First-principles data

orthorhombic NiSi (#62), As-C pair (As on Si's site and C off-centre on a vacant Ni site), MnP-type structure, 96-site supercell
functional: r²SCAN
As-C distance (in the most stable configuration found): 3.09 Å

gaseous AsMe2(NiPr2)⁺, doublet, cation of: (diisopropylamino)dimethylarsine
functional: ωB97X-D3(BJ)
remark: the ion is at best metastable
As-C distance (center to ligand): 1.936 Å
As-N distance: 1.824 Å
C-As-C angle: 101 degrees
smallest C-As-N angle: 103 degrees
largest C-As-N angle: 107 degrees